DFT results

compound  symmetry  system  method  remark  result
ordered YSn0.5Ge0.5  #12  2 + 2 superlattice  LDA  -  near-Fermi-level density of states (DOS, window half-width ≈ 0.4 eV) 0.540 states/eV per atom
1T-VTe2  P-3m1  -  optPBE-vdW  -  near-Fermi-level density of states (DOS, window half-width ≈ 0.4 eV) 0.865 states/eV per atom; spin polarization ratio near the Fermi energy 28.75 %; largest atomic spin magnetic moment 0.912 μB
HfVSe2S2  #164  2 + 2 superlattice  rVV10  -  near-Fermi-level density of states (DOS, window half-width ≈ 0.4 eV) 0.536 states/eV per atom; spin polarization ratio near the Fermi energy 74.90 %; largest atomic spin magnetic moment 1.157 μB
Ru3As2  P-3m1  -  MS-PBEl  -  near-Fermi-level density of states (DOS, window half-width ≈ 0.4 eV) 0.688 states/eV per atom
Hf2Sn intermetallic  #139  -  WC  -  near-Fermi-level density of states (DOS, window half-width ≈ 0.4 eV) 0.638 states/eV per atom
K2FeRuO6 (potassium iron ruthenium oxide)  #166  2 + 2 superlattice  OFR2  -  near-Fermi-level density of states (DOS, window half-width ≈ 0.4 eV) 0.452 states/eV per atom; spin polarization ratio near the Fermi energy -5.74 %; largest atomic spin magnetic moment 3.050 μB
ordered Ni2Ge0.5Si0.5  #123  -  PBEsol  -  near-Fermi-level density of states (DOS, window half-width ≈ 0.4 eV) 0.430 states/eV per atom
Ag8InSbBi2  P-4m2  2 + 2 superlattice  r2SCAN+D3(BJ)-ATM  -  near-Fermi-level density of states (DOS, window half-width ≈ 0.4 eV) 0.303 states/eV per atom
NbCrB3 (niobium chromium boride)  #38  1 + 1 superlattice  r²SCAN  -  near-Fermi-level density of states (DOS, window half-width ≈ 0.4 eV) 0.388 states/eV per atom; spin polarization ratio near the Fermi energy 33.09 %; largest atomic spin magnetic moment 2.183 μB
pyrite-type ruthenia  -  -  MS-PBEl  -  near-Fermi-level density of states (DOS, window half-width ≈ 0.4 eV) 0.493 states/eV per atom
V2Ru4ZnSi (vanadium ruthenium zinc silicide)  #123  1 + 1 superlattice  MS2  -  near-Fermi-level density of states (DOS, window half-width ≈ 0.4 eV) 0.184 states/eV per atom
dimanganese boride  #140  -  r²SCAN  doubtful: the average over energy may be far from the value at the Fermi level itself, and can even change the other way  near-Fermi-level density of states (DOS, window half-width ≈ 0.4 eV) 0.926 states/eV per atom
IrGe  Pnma  -  LDA  -  near-Fermi-level density of states (DOS, window half-width ≈ 0.4 eV) 0.512 states/eV per atom
TiPd2Al  P63/mmc  -  r²SCAN  -  near-Fermi-level density of states (DOS, window half-width ≈ 0.4 eV) 0.616 states/eV per atom
VMnCr intermetallic  #67  2 + 2 superlattice  PBEsol  -  near-Fermi-level density of states (DOS, window half-width ≈ 0.4 eV) 0.908 states/eV per atom
BaSrFe2Co2P4  #21  1 + 1 superlattice  PBEsol  -  near-Fermi-level density of states (DOS, window half-width ≈ 0.4 eV) 0.500 states/eV per atom; Voigt–Reuss–Hill shear modulus 66.32 GPa; VRH Young's modulus 163.7 GPa; Poisson's ratio (Hill) 0.234; longitudinal sound velocity v_l (polycrystalline) 5.734 km/s; polycrystalline transverse sound velocity 3.378 km/s
WNbSe2S2  #187  2 + 2 superlattice  GFN1-xTB (tight binding)  doubtful: it relaxed to a cell whose proportions differ from the given one's by over 8%  near-Fermi-level density of states (DOS, window half-width ≈ 0.4 eV) 0.637 states/eV per atom; maximum phonon frequency at Γ (simulation cell) 349.8 cm-1
CaCoSn intermetallic  #129  -  LDA  -  near-Fermi-level density of states (DOS, window half-width ≈ 0.4 eV) 0.852 states/eV per atom; spin polarization ratio near the Fermi energy 3.57 %; largest atomic spin magnetic moment 0.453 μB
Nb2W2C3 (niobium tungsten carbide)  #12  -  r²SCAN  -  near-Fermi-level density of states (DOS, window half-width ≈ 0.4 eV) 0.366 states/eV per atom
In2Au4BiSb  Amm2  1 + 1 superlattice  PBEsol  -  near-Fermi-level density of states (DOS, window half-width ≈ 0.4 eV) 0.373 states/eV per atom
NdReGe  P4/nmm  -  TM  doubtful  near-Fermi-level density of states (DOS, window half-width ≈ 0.4 eV) 1.601 states/eV per atom
Pd3In  Pm-3m  -  LDA  -  near-Fermi-level density of states (DOS, window half-width ≈ 0.4 eV) 0.788 states/eV per atom
Hf2RhAu3 intermetallic  #99  -  rMS-RPBEl  -  near-Fermi-level density of states (DOS, window half-width ≈ 0.4 eV) 0.416 states/eV per atom
Mo3Cd intermetallic  #223  -  r²SCAN  doubtful: the average over energy may be far from the value at the Fermi level itself, and can even change the other way  near-Fermi-level density of states (DOS, window half-width ≈ 0.4 eV) 0.610 states/eV per atom